Q: What does r²SCAN+rVV10 give for amorphous As₅₀Sb₁₂Sn₈Te₃₀ (remark: a learned potential made the glass; its conductivities tend to be high)?
A: The glass-limit thermal conductivity at 300 K from Cahill's formula is 0.30 W/(m·K), the Cahill-Pohl minimum thermal conductivity at high temperature is 0.30 W/(m·K), the vL is 2.50 km s⁻¹ and the transverse sound velocity is 1.36 km s⁻¹.

Q: What does r²SCAN+rVV10 give for amorphous Si₈₆N₁₄ (2.564 g/cc) (remark: a learned potential made the glass)?
A: The harmonic lattice specific heat CV at 500 K is 0.850 J g⁻¹ K⁻¹ and the harmonic lattice specific heat CV at 600 K is 0.879 J g⁻¹ K⁻¹.

Task: estimate the r²SCAN+rVV10 result for amorphous Si₄₁C₂₅B₂₃H₁₁ (2.275 g/cc) (remark: a learned potential made the glass).
Answer: Born effective charge averaged over B atoms 0.41 e, Born effective charge averaged over C atoms -2.73 e, Born effective charge averaged over H atoms -0.53 e and Born effective charge averaged over Si atoms 1.61 e

Task: estimate the r²SCAN+rVV10 result for amorphous Si₀.₉B₀.₁O₀.₄₆₆N₀.₉₉ (remark: a learned potential made the glass).
Answer: harmonic lattice specific heat CV at 500 K 0.979 J g⁻¹ K⁻¹ and harmonic lattice specific heat CV at 600 K 1.05 J g⁻¹ K⁻¹

Q: What does r²SCAN give for amorphous Fe64Hf19B17 (remark: a learned potential made the glass)?
A: The harmonic lattice specific heat CV at 500 K is 0.329 J g⁻¹ K⁻¹ and the harmonic lattice specific heat CV at 600 K is 0.333 J g⁻¹ K⁻¹.

Task: estimate the r²SCAN with HSE06's shift result for amorphous Si54Al46 oxynitride with 45% N (remark: a learned potential made the glass).
Answer: theoretical Tauc band gap 5.003 eV and refractive index at 633 nm 1.816

Task: estimate the r²SCAN+rVV10 result for amorphous 59.6SiO₂–34CaO–6.4Y₂O₃ (mol%) (remark: a learned potential made the glass).
Answer: glass-limit thermal conductivity at 300 K from Cahill's formula 1.0 W/(m·K), Cahill-Pohl minimum thermal conductivity at high temperature 1.2 W/(m·K), vL 5.81 km s⁻¹ and transverse sound velocity 3.20 km s⁻¹

Q: What does r²SCAN+rVV10 give for amorphous Ge29In14Se40Te17 (remark: a learned potential made the glass)?
A: The harmonic lattice specific heat CV at 500 K is 0.272 J g⁻¹ K⁻¹ and the harmonic lattice specific heat CV at 600 K is 0.273 J g⁻¹ K⁻¹.

Task: estimate the r²SCAN result for amorphous As39Ge26S35 (remark: a learned potential made the glass).
Answer: static k value 12.091

Q: What does r²SCAN+rVV10 give for amorphous 62TiO₂–38MgO (mol%) (remark: a learned potential made the glass; this method failed its lab check; its conductivities tend to be low)?
A: The Allen–Feldman thermal conductivity κAF at 300 K is 1.30 W/(m·K) and the coefficient of thermal diffusivity at 300 K is 0.479 mm²/s.

Q: What does r²SCAN with HSE06's shift give for amorphous Sb₂₃Sn₉Te₆₈ (remark: a learned potential made the glass)?
A: The refractive index at 1550 nm is 5.062.

Task: estimate the r²SCAN+rVV10 result for amorphous 37.9Ta₂O₅–62.1SiO₂ (mol%) (remark: a learned potential made the glass; this method failed its lab check; its conductivities tend to be low).
Answer: vibrational thermal conductivity at 600 K in the Allen–Feldman model 0.750 W/(m·K)

Q: What does r²SCAN+rVV10 give for amorphous Ge₉Te₇₁S₂₀ (remark: a learned potential made the glass; the alloy has partly unmixed; this method failed its lab check; its conductivities tend to be low)?
A: The Allen–Feldman thermal conductivity κAF at 300 K is 0.140 W/(m·K) and the coefficient of thermal diffusivity at 300 K is 0.119 mm²/s.

Task: estimate the r²SCAN+rVV10 result for amorphous 77.3TiO₂–14.7Ta₂O₅–8La₂O₃ (mol%) (remark: a learned potential made the glass; this method failed its lab check; its conductivities tend to be low).
Answer: Allen–Feldman thermal conductivity κAF at 300 K 0.914 W/(m·K) and coefficient of thermal diffusivity at 300 K 0.367 mm²/s

Q: What does r²SCAN+rVV10 give for amorphous Ge28Se39S33 (remark: a learned potential made the glass)?
A: The harmonic lattice specific heat CV at 500 K is 0.390 J g⁻¹ K⁻¹ and the harmonic lattice specific heat CV at 600 K is 0.394 J g⁻¹ K⁻¹.

Q: What does HSE give for an O vacancy in amorphous Nb₂₈.₅₇O₇₁.₄₃ (mean over sites) (remark: this method missed its lab check; a learned potential made the glass)?
A: The +1 → +2 charge transition level above the valence band top, atoms fixed in the relaxed structure of charge state +1 is 2.69 eV and the vertical transition level (+1 → +2), depth below the conduction band minimum is 1.62 eV.

Task: estimate the r²SCAN+rVV10 result for amorphous 36.2In₂O₃–46.2ZnO–17.7Ga₂O₃ (mol%) (remark: a learned potential made the glass).
Answer: optical dielectric constant 4.25 and ε_static 13.9

Q: What does r²SCAN give for amorphous 38.9Al₂O₃–34.7MgO–15.3SiO₂–11.1TiO₂ (mol%) (remark: a learned potential made the glass)?
A: The energy of formation is -3.051 eV atom⁻¹.

Task: estimate the HSE result for an Ag interstitial in amorphous Sc₄₀O₆₀ (remark: this method missed its lab check; a learned potential made the glass).
Answer: SD of vertical charge transition level from E_VBM across defect sites (q: +3 → +2) 0.20 eV, SD of vertical charge transition level from E_VBM across defect sites (q: +2 → +1) 0.33 eV, SD of vertical charge transition level from E_VBM across defect sites (q: +1 → +2) 0.32 eV, SD of vertical charge transition level from E_VBM across defect sites (q: 0 → +1) 0.59 eV, SD of vertical charge transition level from E_VBM across defect sites (q: 0 → -1) 0.47 eV and SD of vertical charge transition level from E_VBM across defect sites (q: -1 → 0) 0.37 eV

Task: estimate the r²SCAN with HSE06's shift result for amorphous 73HfO₂–27SiO₂ (mol%) (remark: a learned potential made the glass).
Answer: theoretical Tauc band gap 5.705 eV and refractive index at 633 nm 1.940

Q: What does r²SCAN+rVV10 give for amorphous 23.4In₂O₃–18.4Ga₂O₃–31.2SnO₂–27ZnO (mol%) (remark: a learned potential made the glass)?
A: The optical dielectric constant is 4.16 and the ε_static is 15.2.

Q: What does r²SCAN+rVV10 give for amorphous 87SiO₂–13MgO (mol%) (remark: a learned potential made the glass; the cells have voids)?
A: The Born effective charge averaged over Mg atoms is 1.97 e, the Born effective charge averaged over O atoms is -1.60 e and the Born effective charge averaged over Si atoms is 3.15 e.

Task: estimate the r²SCAN+rVV10 result for amorphous 39Al₂O₃–30.5La₂O₃–30.5HfO₂ (mol%) (remark: a learned potential made the glass).
Answer: Born effective charge averaged over Al atoms 2.72 e, Born effective charge averaged over Hf atoms 4.68 e, Born effective charge averaged over La atoms 4.05 e and Born effective charge averaged over O atoms -2.23 e

Q: What does r²SCAN+rVV10 give for amorphous 72.6Al₂O₃–23ZrO₂–4.4Ta₂O₅ (mol%) (remark: a learned potential made the glass)?
A: The Born effective charge averaged over Al atoms is 2.88 e, the Born effective charge averaged over O atoms is -1.99 e, the Born effective charge averaged over Ta atoms is 5.13 e and the Born effective charge averaged over Zr atoms is 4.56 e.

Task: estimate the r²SCAN+rVV10 result for amorphous 47.8HfO₂–43.5ZrO₂–8.7Y₂O₃ (mol%) (remark: a learned potential made the glass; this method failed its lab check; its conductivities tend to be low).
Answer: Allen–Feldman thermal conductivity κAF at 300 K 0.907 W/(m·K) and coefficient of thermal diffusivity at 300 K 0.359 mm²/s

Q: What does r²SCAN+rVV10 give for amorphous Si₅₄H₄₆ (1.704 g/cc) (remark: a learned potential made the glass)?
A: The glass-limit thermal conductivity at 300 K from Cahill's formula is 0.93 W/(m·K), the Cahill-Pohl minimum thermal conductivity at high temperature is 1.0 W/(m·K), the vL is 5.38 km s⁻¹ and the transverse sound velocity is 3.08 km s⁻¹.

Task: estimate the r²SCAN result for amorphous Pd₈₀Si₂₀ (remark: a learned potential made the glass).
Answer: harmonic lattice specific heat CV at 500 K 0.268 J g⁻¹ K⁻¹ and harmonic lattice specific heat CV at 600 K 0.270 J g⁻¹ K⁻¹

Q: What does r²SCAN+rVV10 give for amorphous Si₂₃As₁₈Se₄₁Te₁₈ (remark: a learned potential made the glass)?
A: The harmonic lattice specific heat CV at 100 K is 0.206 J g⁻¹ K⁻¹, the harmonic lattice specific heat CV at 150 K is 0.250 J g⁻¹ K⁻¹, the harmonic lattice specific heat CV at 200 K is 0.276 J g⁻¹ K⁻¹, the harmonic lattice specific heat CV at 250 K is 0.293 J g⁻¹ K⁻¹, the harmonic lattice specific heat CV at 300 K is 0.303 J g⁻¹ K⁻¹ and the harmonic lattice specific heat CV at 400 K is 0.314 J g⁻¹ K⁻¹.

Q: What does r²SCAN+rVV10 give for amorphous 73.4ZrO₂–26.6La₂O₃ (mol%) (remark: a learned potential made the glass)?
A: The harmonic lattice specific heat CV at 500 K is 0.455 J g⁻¹ K⁻¹ and the harmonic lattice specific heat CV at 600 K is 0.467 J g⁻¹ K⁻¹.

Task: estimate the r²SCAN result for amorphous Fe₆₇B₂₂C₆Ta₅ (remark: a learned potential made the glass).
Answer: harmonic lattice specific heat CV at 100 K 0.203 J g⁻¹ K⁻¹, harmonic lattice specific heat CV at 150 K 0.296 J g⁻¹ K⁻¹, harmonic lattice specific heat CV at 200 K 0.356 J g⁻¹ K⁻¹, harmonic lattice specific heat CV at 250 K 0.394 J g⁻¹ K⁻¹, harmonic lattice specific heat CV at 300 K 0.420 J g⁻¹ K⁻¹ and harmonic lattice specific heat CV at 400 K 0.451 J g⁻¹ K⁻¹

Task: estimate the r²SCAN+rVV10 result for amorphous C₉₅Si₅ (3.450 g/cc) (remark: a learned potential made the glass; the glass is under strong stress).
Answer: harmonic lattice specific heat CV at 500 K 1.14 J g⁻¹ K⁻¹ and harmonic lattice specific heat CV at 600 K 1.31 J g⁻¹ K⁻¹

Task: estimate the r²SCAN+rVV10 result for amorphous Si₀.₅₁B₀.₂₅Zr₀.₂₄O₁.₂₇₂N₀.₄₀₂ (remark: a learned potential made the glass).
Answer: harmonic lattice specific heat CV at 500 K 0.810 J g⁻¹ K⁻¹ and harmonic lattice specific heat CV at 600 K 0.862 J g⁻¹ K⁻¹